{"formula": "AlCuTe₂", "sg": "P3m1, No. 156", "case": "+1% (0001) biaxial strain, out-of-plane dimension fixed", "xc": "LDA", "elastic strain energy [meV atom⁻¹]": 2.123, "mean in-plane stress σ∥ (positive = tensile) [GPa]": 1.348}
{"formula": "AgCaO₂", "sg": "Cmme, No. 67", "case": "uniaxial ε_[001] = +2.4%, ε⊥ = 0", "xc": "MACE-MPA-0 (machine-learned potential)", "elastic strain energy [meV atom⁻¹]": 2.979, "tension-positive uniaxial stress [GPa]": 2.825}
{"formula": "Th₂N₂BrCl", "sg": "P2₁/m, No. 11", "case": "+3% biaxial strain parallel to (001)", "xc": "MACE-MPA-0 (machine-learned potential)", "elastic strain energy [meV atom⁻¹]": 13.63, "mean in-plane stress σ∥ (positive = tensile) [GPa]": 3.174}
{"formula": "Sn₃S₅Se", "sg": "Cm, No. 8", "case": "+1.5% shear, axes [100] and [010]", "xc": "PET-OMat-S+D3(BJ) (machine-learned potential)", "elastic strain energy [meV atom⁻¹]": 0.283, "σ_shear [GPa]": 0.245}
{"formula": "ordered LiCl₀.₇₅Br₀.₂₅", "sg": "C2/m, No. 12", "case": "-2.4% biaxial strain parallel to (010)", "xc": "PET-OMat-S+D3(BJ) (machine-learned potential)", "elastic strain energy [meV atom⁻¹]": 4.811, "mean in-plane stress σ∥ (positive = tensile) [GPa]": -2.004}
{"formula": "willemite-II Si₃N₄", "case": "uniaxial ε_[111] = +1.5%, ε⊥ = 0", "xc": "GGA-PBEsol", "elastic strain energy [meV atom⁻¹]": 3.343, "tension-positive uniaxial stress [GPa]": 7.714}
{"formula": "NiZrHf₂Si₄", "sg": "Pm, No. 6", "case": "[010] axis strained uniaxially by +1%", "xc": "MACE-MPA-0 (machine-learned potential)", "elastic strain energy [meV atom⁻¹]": 0.744, "tension-positive uniaxial stress [GPa]": 1.462}
{"formula": "HfCoGa5", "sg": "P4/mmm", "case": "+1% biaxial strain in the (001) plane, other dimensions held", "xc": "MACE-MPA-0 (machine-learned potential)", "elastic strain energy [meV atom⁻¹]": 2.439, "mean in-plane stress σ∥ (positive = tensile) [GPa]": 2.373}
{"formula": "C14 Laves phase Fe₂Ti", "case": "[0001] axis strained uniaxially by +3.6%", "xc": "EAM (force field)", "elastic strain energy [meV atom⁻¹]": 11.76, "tension-positive uniaxial stress [GPa]": 7.828}
{"formula": "GeSi₂O₆", "sg": "C222, No. 21", "case": "+3.6% (100) biaxial strain, out-of-plane dimension fixed", "xc": "GGA-PBEsol", "elastic strain energy [meV atom⁻¹]": 29.39, "mean in-plane stress σ∥ (positive = tensile) [GPa]": 8.519}
{"formula": "ordered Sn₀.₂₅Ge₀.₃₇₅Si₀.₃₇₅", "sg": "Pm, No. 6", "case": "+2.4% (001) biaxial strain, out-of-plane dimension fixed", "xc": "r²SCAN", "elastic strain energy [meV atom⁻¹]": 13.91, "mean in-plane stress σ∥ (positive = tensile) [GPa]": 3.679}
{"formula": "ordered CdS₀.₅Se₀.₅", "sg": "P3m1, No. 156", "case": "uniaxial ε_[0001] = +1.5%, ε⊥ = 0", "xc": "GGA-PBEsol", "elastic strain energy [meV atom⁻¹]": 1.427, "tension-positive uniaxial stress [GPa]": 1.342}
{"formula": "Ni₃Pd₃GeSi₂", "sg": "P6̄, No. 174", "case": "+1.5% (0001) biaxial strain, out-of-plane dimension fixed", "xc": "SevenNet-l3i5 (machine-learned potential)", "elastic strain energy [meV atom⁻¹]": 6.542, "mean in-plane stress σ∥ (positive = tensile) [GPa]": 5.123}
{"formula": "Sn₂Cu₂AgPd₃", "sg": "Pm, No. 6", "case": "+1.6% biaxial strain parallel to (001)", "xc": "MACE-MPA-0 (machine-learned potential)", "elastic strain energy [meV atom⁻¹]": 3.374, "mean in-plane stress σ∥ (positive = tensile) [GPa]": 2.076}
{"formula": "Li2TaNbO6", "sg": "R3", "case": "-2% uniaxial strain along [0001]", "xc": "optB88-vdW", "elastic strain energy [meV atom⁻¹]": 2.727, "tension-positive uniaxial stress [GPa]": -4.029}
{"formula": "ordered WSe₁.₂₅Te₀.₇₅", "sg": "Cm, No. 8", "case": "+0.8% biaxial strain parallel to (100)", "xc": "SevenNet-0+D3(BJ) (machine-learned potential)", "elastic strain energy [meV atom⁻¹]": 1.560, "mean in-plane stress σ∥ (positive = tensile) [GPa]": 1.407}
{"formula": "ordered Ge₀.₅Si₀.₅O₂", "sg": "Cmmm, No. 65", "case": "-1.5% biaxial strain parallel to (001)", "xc": "PET-OMAD-S+D3(BJ) (machine-learned potential)", "elastic strain energy [meV atom⁻¹]": 5.754, "mean in-plane stress σ∥ (positive = tensile) [GPa]": -7.493}
{"formula": "PaOBr₃", "sg": "C2/m, No. 12", "case": "+2.4% shear, axes [100] and [010]", "xc": "r2SCAN+D3(BJ)", "elastic strain energy [meV atom⁻¹]": 0.238, "σ_shear [GPa]": 0.107}
{"formula": "rutile MgF2", "sg": "P42/mnm", "case": "+1% biaxial strain in the (001) plane", "xc": "PBE+D3(BJ)", "elastic strain energy [meV atom⁻¹]": 0.858, "mean in-plane stress σ∥ (positive = tensile) [GPa]": 1.780}
{"formula": "Al₂InScN₄", "sg": "I4̄, No. 82", "case": "[001] axis strained uniaxially by -2.4%", "xc": "GGA-PBEsol", "elastic strain energy [meV atom⁻¹]": 1.880, "tension-positive uniaxial stress [GPa]": -1.927}
{"formula": "Ni₅Pd₃Si₈", "sg": "Pm, No. 6", "case": "+3% (010) biaxial strain, out-of-plane dimension fixed", "xc": "MACE-MPA-0 (machine-learned potential)", "elastic strain energy [meV atom⁻¹]": 24.16, "mean in-plane stress σ∥ (positive = tensile) [GPa]": 9.075}
{"formula": "CoNi2Cu", "sg": "P2/m", "case": "-2.4% biaxial strain in the (010) plane", "xc": "MACE-MPA-0 (machine-learned potential)", "elastic strain energy [meV atom⁻¹]": 14.97, "mean in-plane stress σ∥ (positive = tensile) [GPa]": -9.183}
{"formula": "AlGaO₃", "sg": "Cm, No. 8", "case": "-0.75% biaxial strain parallel to (100)", "xc": "PET-OMat-S+D3(BJ) (machine-learned potential)", "elastic strain energy [meV atom⁻¹]": 0.997, "mean in-plane stress σ∥ (positive = tensile) [GPa]": -2.130}
{"formula": "Al₂Ti", "sg": "Cmmm, No. 65", "case": "-1.2% biaxial strain parallel to (001)", "xc": "PET-OMAD-S (machine-learned potential)", "elastic strain energy [meV atom⁻¹]": 2.652, "mean in-plane stress σ∥ (positive = tensile) [GPa]": -2.434}